First-principles data

Task: estimate the GGA-PBEsol result for La4GePTe2 [Cmmm].
Answer: volume 30 Å³/atom

Q: What does revTPSS give for tetragonal ordered Ta0.5Nb0.5VCr [P-4m2, #115] (SL with (m, n) = (2, 2)) (remark: doubtful: it includes the strain energy of another functional's geometry)?
A: The formation energy is -0.1 eV/atom.

Task: estimate the r²SCAN result for orthorhombic VWC2 [Imm2, #44].
Answer: formation energy -0.2 eV/atom

Q: What does r²SCAN give for monoclinic CaZnP [C2/m, #12]?
A: The volume is 21 Å³/atom.

Task: estimate the HSE06 result for tetragonal MnPtNi6 [P4/mmm, #123] (SL with (m, n) = (2, 2)).
Answer: calculated band gap 0.0 eV

Task: estimate the PET-OMat-S (machine-learned potential) result for orthorhombic TaCu2Pd [Pmmn, #59].
Answer: bulk modulus 170 GPa

Task: estimate the PET-OMat-S (machine-learned potential) result for Pt2CuAl3 [Cmmm].
Answer: volume 14 Å³/atom

Task: estimate the r2SCAN+rVV10 result for scheelite-type calcium molybdate (remark: doubtful: it includes the strain energy of another functional's geometry).
Answer: formation energy -2.8 eV/atom
Experimentally, it has a formation enthalpy of -2.671 eV/atom (298 K).

Task: estimate the SevenNet-l3i5 (machine-learned potential) result for tetragonal La2Rh4Si4ON [P4/mmm, #123] (SL with (m, n) = (1, 1)).
Answer: volume 16 Å³/atom

Q: What does LDA give for a two-dimensional crystal of ferrous chloride (FeCl2)?
A: The net magnetic moment is 1.3 μB/atom.

Q: What does EAM (force field) give for monoclinic Ta2CoAgCu4 [P21/m, #11] (SL with (m, n) = (2, 2))?
A: The bulk modulus is 139 GPa.

Task: estimate the BEEF-vdW result for trigonal LaScAg2Cd2P4 [P3m1, #156] (SL with (m, n) = (2, 2)) (remark: doubtful).
Answer: mean electron effective mass 0.65 m_e

Q: What does HISS give for Mn2FeIr2CoGa2 [P-4m2]?
A: The volume is 14 Å³/atom.

Q: What does AM05 give for rhombohedral Sc4AuAg2Cd [R-3m, #166]?
A: The density of states within about 0.4 eV of the Fermi level is 0.971 states/eV per atom.

Q: What does GGA-PBEsol give for tetragonal tungsten digermanide (WGe2) [I4/mmm, #139]?
A: The density of states within about 0.4 eV of the Fermi level is 0.276 states/eV per atom.

Task: estimate the GGA-PBEsol result for hexagonal Co10CuPd [P-6m2, #187] (SL with (m, n) = (1, 1)).
Answer: net magnetic moment 1.3 μB/atom

Task: estimate the GGA-PBEsol result for orthorhombic MoIrCo2 [Ama2, #40].
Answer: formation energy -0.2 eV/atom

Q: What does SCAN give for CrIr3 [Pm-3m] (remark: doubtful: it includes the strain energy of another functional's geometry)?
A: The formation energy is -0.3 eV/atom.

Task: estimate the r2SCAN+D3(BJ) result for a sheet of SrH2S2 (two layers, parallel, H over S).
Answer: electron affinity 1.3 eV

Q: What does PET-OMAD-S (machine-learned potential) give for MgYCuAs2 [P3m1]?
A: The elastic constant C44 is 35.73 GPa, the highest zone-centre vibration of the computed cell is 317.8 cm⁻¹, the Poisson's ratio (Hill average) is 0.269, the longitudinal speed of sound in a polycrystal is 4.821 km/s, the transverse speed of sound in a polycrystal is 2.709 km/s and the elastic Debye temperature is 330.4 K.

Task: estimate the PET-OMat-S (machine-learned potential) result for Y4AgAuMg2 [P4/mmm] (1 + 1 superlattice).
Answer: shear modulus (Hill average) 23.03 GPa, Young's modulus (Hill average) 60.52 GPa, Poisson's ratio (Hill average) 0.314, longitudinal speed of sound in a polycrystal 3.817 km/s, transverse speed of sound in a polycrystal 1.988 km/s and elastic Debye temperature 225.7 K

Q: What does HSE06 give for tetragonal Sc3Ru2Co [P4/mmm, #123]?
A: The density of states within about 0.4 eV of the Fermi level is 0.400 states/eV per atom.

Task: estimate the OFR2 result for trigonal VW2Si3C6 [P3m1, #156].
Answer: density of states within about 0.4 eV of the Fermi level 0.404 states/eV per atom

Q: What does WC give for B2 MgLi?
A: The formation energy is -0.1 eV/atom.

Q: What does LDA give for tetragonal ordered CrRuFeIn0.5Ga0.5 [P-4m2, #115] (SL with (m, n) = (1, 1))?
A: The calculated band gap is 0.0 eV.

Task: estimate the r²SCAN result for tetragonal CrFeNi8 [P4/n, #85] (SL with (m, n) = (2, 2)).
Answer: net magnetic moment 1.1 μB/atom

Task: estimate the r2SCAN-L result for cubic Hf3Sn [Pm-3n, #223].
Answer: density of states within about 0.4 eV of the Fermi level 1.110 states/eV per atom

Task: estimate the AM05 result for orthorhombic ordered Cr5Sn0.5Ge0.5 [Cmmm, #65] (SL with (m, n) = (1, 1)).
Answer: density of states within about 0.4 eV of the Fermi level 0.742 states/eV per atom

Q: What does PBEsol+DMFT give for tetragonal MoRh2Ga [I4/mmm, #139]?
A: The largest lasting moment of a d shell in the paramagnet is 0.429 μB, the largest instantaneous moment of a d shell is 1.812 μB and the mass enhancement of the quasiparticles is 1.292.

Task: estimate the r²SCAN result for monoclinic RuSiTe4 [P21/c, #14] (SL with (m, n) = (1, 1)).
Answer: mean distance from Si to its 6 nearest neighbours 2.893 Å and mean distance from Ru to its 6 nearest neighbours 2.672 Å

Q: What does r²SCAN give for tetragonal Ba2Pt2InSnGe4 [P4mm, #99] (SL with (m, n) = (1, 1))?
A: The formation energy is -0.7 eV/atom.

Task: estimate the PET-OMat-S (machine-learned potential) result for tetragonal NbTiWCo [P4mm, #99].
Answer: shear modulus (Hill average) 56.94 GPa, Young's modulus (Hill average) 154.8 GPa, elastic constant C11 271.4 GPa, elastic constant C12 159.6 GPa, elastic constant C13 122.9 GPa and elastic constant C33 298.2 GPa